DFT results

crystal, space group, case, functional, remark, result
trigonal Ti3SiCN, P-3m1, "neutral point defect B_i, 48-atom cell, chemical potentials of the pure elements", SCAN+rVV10, doubtful: it includes the strain energy of another functional's geometry, formation enthalpy 0.9 eV
hexagonal NaGeP (10-10) surface, P63mc, d_slab = 12.5 Å, DFT-LDA, -, E_vac − E_VBM 3.9 eV
orthorhombic TiTaNi2Si2 (010) surface, Amm2, d_slab = 5.9 Å, r2SCAN meta-GGA, -, electron work function 4.5 eV
tetragonal Pt3Ga (101) surface, I4/mcm, d_slab = 4.5 Å, rev-vdW-DF2, doubtful, DOS within ~0.2 eV of EF 0.933 states/eV per atom
monoclinic Sr2CaNbO6, P21/c, "neutral point defect Sr_Ca, 40-atom cell, chemical potentials of the pure elements", DFT (PBEsol), -, formation enthalpy 0.7 eV
tetragonal Zr2PdNiCu2In2, P-4m2, "point defect Li_Cu (site 2 of 2), 1 in every 8 substituted", r2SCAN meta-GGA, -, DOS within ~0.4 eV of EF 0.396 states/eV per atom
SrIrZn2, R-3m, -, PET-OMAD-S (machine-learned potential), -, enthalpy of formation -0.3 eV/atom
YbCr2Si2, I4/mmm, "(100) surface, 7.4 Å film", r2SCAN meta-GGA, 4f moments left out, DOS within ~0.2 eV of EF 0.524 states/eV per atom; electron spin polarization in an energy window around EF -2.76 %; max. atomic spin moment ms 3.620 μ_B